First-principles data

WRh2Al (space group P4/mmm) was studied in PET-MAD-S 1.6 (machine-learned potential), where its elastic stiffness constant C44 equals 136.2 GPa, its polycrystalline Poisson's ratio ν (Hill average) equals 0.267, its aggregate compressional wave velocity VP equals 5.482 km/s, its transverse elastic wave velocity in the polycrystal equals 3.089 km/s and its elastic-constant Debye temperature TD equals 425.1 K.
CaY2AlO (space group P4/mmm) was studied in SevenNet-0 (machine-learned potential), where its elastic stiffness constant C44 equals 32.77 GPa, its polycrystalline Poisson's ratio ν (Hill average) equals 0.305, its aggregate compressional wave velocity VP equals 5.757 km/s, its transverse elastic wave velocity in the polycrystal equals 3.047 km/s and its elastic-constant Debye temperature TD equals 364.5 K.